{"formula": "surface reaction Si3H8(a) → SiH3SiH2(a) + SiH3(a) on Si-terminated NbSi2(10-12) with Br preadsorbed at 6.5 atoms nm⁻²", "case": "1.53 nm² cell", "xc": "r2SCAN+rVV10//rev-vdW-DF2", "remark": "not checked against measurements; the surface itself rearranges; an adsorbed state may be short-lived; the layer rearranges into a higher form than its reference, and a lower one may exist", "energy of reaction with all species adsorbed separately [eV]": -0.35}
{"formula": "reaction [CH3][N]1[Si]2[N]([CH3])[C]12[CH3]* → cyclo[C(CH3)N(CH3)SiN(CH3)]* on Ni/Si-terminated NiSi(010) (axes b < a < c)", "xc": "harmonic transition-state theory on RPBE//rev-vdW-DF2", "remark": "further bonds break past the saddle", "log10 of the forward rate constant in s⁻¹ at 200 °C": 0.9, "log10 of the forward rate constant in s⁻¹ at 300 °C": 2.5, "log10 of the forward rate constant in s⁻¹ at 400 °C": 3.6, "log₁₀ of the backward rate constant kb (s⁻¹) at 300 °C": 13.1}
{"formula": "O vacancy near the amorphous La2O3/amorphous SiO2 interface", "case": "4.1 Å into the amorphous La2O3 from interface 1, at a site bonded to 4 La", "xc": "hybrid DFT (HSE06)", "remark": "one site in one model", "net spin magnetic moment in charge state +1 [Bohr magnetons]": 1, "shortest La-La distance across the vacancy in charge state +1 [Å]": 4.00, "Hirshfeld spin population of the most spin-polarized atom, La, charge state +1 [Bohr magnetons]": 0.26}
{"formula": "monoclinic ZrO2", "case": "La–Ga complex (La_Zr–Ga_Zr), charge -1, spin 1/2, about C1 symmetry, nucleus: O with 3 Zr at 2.06 to 2.14 Å, 2.71 Å from the atom with the most spin", "xc": "r2SCAN on HSE06 geometries", "remark": "this charge is never the stable one; in a test radical the isotropic part was over 25% off the all-electron value", "isotropic hyperfine interaction with the oxygen-17 nucleus [MHz]": -6.07, "anisotropic ¹⁷O hyperfine coupling constant b (A∥ = a + 2b) [MHz]": -4.13}
{"formula": "MgZn3Se4", "sg": "P-43m", "case": "P on Zn's site, an ordered alloy", "xc": "hybrid DFT (HSE06)", "remark": "a charge may not be stable; the host's gap may be too narrow", "(3+/2+) CTL above the VBM [eV]": 0.46, "(3+/2+) CTL below the CBM [eV]": 2.18, "(2+/1+) CTL above the VBM [eV]": 0.57, "(2+/1+) CTL below the CBM [eV]": 2.07}
{"formula": "the product complex of the gas-phase abstraction Rh(MeCp)(chd) + F → Rh(cyclo[CH2CHCHCHCHCH])(MeCp) + HF", "case": "doublet; chd: 1,3-cyclohexadiene", "xc": "PW6B95-D3(BJ)//ωB97X-D3(BJ)", "remark": "not checked against measurements", "ΔH(298 K) relative to separated reactants [kJ mol⁻¹]": -255.0}
{"formula": "zb-AlN:Sr,Zr with Sr on 12.5% and Zr on 12.5% of cation sites", "case": "stress-free, one quasi-random Al36Sr6Zr6N48 cell", "xc": "HSE06 on r2SCAN+rVV10 geometries", "remark": "this method missed its lab check", "computed band gap (counting any defect levels) [eV]": 2.58}
{"formula": "amorphous InGaZnO_x (In/Ga/Zn molar ratio 1/1/2)", "case": "O atom (bonded to 1 In, 1 Ga and 1 Zn; 3.09 Å from the defect) at an O vacancy with one H 3.4 Å away (charge -1; as H on metal; the missing O was bonded to 1 Ga and 3 Zn; the metals nearest to the vacant site are Zn at 1.5 Å, Ga at 1.6 Å, Zn at 2.8 Å, Zn at 3.3 Å and Zn at 3.4 Å)", "xc": "HSE06 on r2SCAN geometries", "remark": "such values missed their lab check; a learned potential made the glass; metals trap two of the electrons, and in HSE06 such forms are almost never as stable as charge +1", "¹⁷O NMR quadrupolar coupling parameter C_Q [MHz]": 4.11}
{"formula": "amorphous In-Zn oxide (In:Zn = 1:5)", "case": "O atom (neighbours Zn at 1.91 Å (which has 4 O), Zn at 1.92 Å (4 O), Zn at 2.10 Å (5 O), In at 2.18 Å (6 O)), defect-free, quenched sample 4, 1 eV broadening, energy scale calibrated to ZnO's measured peak", "xc": "r2SCAN with a full core hole", "remark": "such values missed their lab check; a learned potential made the glass", "oxygen K-edge XAS onset (0.25 Mb cross-section threshold) [eV]": 532.06, "centroid energy of the O K-edge absorption spectrum between 528 and 548 eV [eV]": 538.58, "O K-edge NEXAFS peak position (1st of 3) [eV]": 534.5, "energy of the 2nd of 3 peaks in the O K-edge XANES [eV]": 539.8, "O K-edge absorption peak energy (3rd of 3 peaks) [eV]": 542.3}
{"formula": "bare AlN(10-10)", "case": "B atom (in BF2; bonded to 2 F, and to N of the surface) of reacted BF3 (split into BF2 (on Al and N) and F (on Al)), coverage 1.08 per nm²", "xc": "HSE06 ΔSCF on r2SCAN+rVV10 geometries", "remark": "not checked against measurements; other products may be lower; less sure, as electrons probably drifted into a level that the hole pulls down", "XPS chemical shift of B 1s vs. B bonded to 3 F in BF3(g) [eV]": -3.73}
{"formula": "HfSiO4", "sg": "I4_1/amd", "case": "Mn substitutional on Hf (Mn_Hf), net spin 5 μB at charge +2 and 4 μB at charge +1", "xc": "DFT (r2SCAN)", "remark": "the spin is unsure; one vibration describes it poorly; one charge would lose its carrier to a band; from an extrapolated curve; such barriers missed their lab check, and real ones can be far lower", "Eb,p (classical, CC diagram, q = +1 before capture) [eV]": 0.59, "hole capture barrier from Marcus theory (initial charge state +1) [eV]": 0.57}
{"formula": "gas-phase dissociative ionization e⁻ + SnMe3(NCO) → SnMe2(NCO) + CH3⁺ + 2 e⁻", "xc": "CCSD(T)//ωB97X-D3(BJ)", "remark": "not checked against measurements", "thermochemical threshold at 0 K [eV]": 12.81}